Calculated properties

Crystal	Case	Functional	Remark	Desorption energy of the etch product [eV]
alpha-AlF3 (01-12) slab with one surplus AlF3 formula unit on the surface	reaction Al(CO)2* + 3 F* → AlF3(CO)2(g) at the added Al atom (originally bonded to 5 F), 1.92 nm² cell	rev-vdW-DF2//r2SCAN+rVV10	not checked against measurements; a state may be metastable	2.00
amorphous Al2O3 with 7.2 F per nm²	reaction Al(hfac)3* → Al vacancy + Al(hfac)3(g) at a top Al atom (originally bonded to 2 O and 2 F), 1.11 nm² cell	ωB97M-V//r2SCAN+rVV10	not checked against measurements; a state may be metastable; crowded by its periodic images; one patch of a glass that a learned potential made; the surface is metastable, as it has a lower form	1.70
(100) surface of β-ZrF4 with one ZrF4 unit added	reaction Zr(CH3)3* + F* → ZrF(CH3)3(g) at the added Zr atom (originally bonded to 6 F), 1.54 nm² cell	r2SCAN+rVV10	not checked against measurements	1.74
ZnF2(110)	reaction Zn(CH3)* + F* → Zn vacancy + ZnF(CH3)(g) at a top Zn atom (originally bonded to 5 F), 1.65 nm² cell	RPBE//r2SCAN+rVV10	not checked against measurements	0.99